compound	symmetry	method	theoretical offset of the absorption onset above the band gap [eV]	photon energy at which the direct absorption coefficient reaches 10 μm⁻¹ [eV]	absorption coefficient at 589 nm from direct transitions [per μm]	limiting efficiency of a 0.5-micrometre-thick solar cell based on the direct absorption spectrum [%]
Tl2AgBr2Cl2	Pmm2, orthorhombic	r²SCAN+rVV10 shifted to the HSE06 gap	0.13	1.07	7.6	25.4
SrSiP2	C2/c, monoclinic	r²SCAN shifted to the HSE06 gap	0.70	3.02	0.42	13.2
C8H10O4	P-1, triclinic	r²SCAN+rVV10 shifted to the HSE06 gap	0.01	3.46	0.00	1.6
FeAs2O6	C2/m, monoclinic	r²SCAN+U shifted to the HSE06 gap	1.66	5.05	0.00	0.7
orthoferrite EuFeO3	Pnma, orthorhombic	r²SCAN+U shifted to the HSE06 gap	0.12	2.54	0.00	12.9
WMo3Te2Se6	P-6m2, hexagonal	r²SCAN shifted to the HSE06 gap with spin–orbit coupling	0.56	1.78	17	14.3
C22H12N2O2S	P-1, triclinic	r²SCAN+rVV10 shifted to the HSE06 gap	0.02	2.12	8.9	22.6
Tl3B3Se10	P-1, triclinic	r²SCAN shifted to the HSE06 gap	0.16	2.54	0.00	15.9
Cs-Ag-Bi compound Cs3Ag3Bi2	R-3m, rhombohedral	r²SCAN+rVV10 shifted to the HSE06 gap	0.30	2.10	10	20.1
Sr3Cu2O4Br2	I4/mmm, tetragonal	r²SCAN+rVV10 shifted to the HSE06 gap	0.90	3.36	0.00	1.4
Na3BaEu2BiSb2	Amm2, orthorhombic	r²SCAN+rVV10 shifted to the HSE06 gap	0.00	1.96	11	32.6
CaAg(SO4)2	P-1, triclinic	r²SCAN shifted to the HSE06 gap	0.08	2.21	0.00	11.0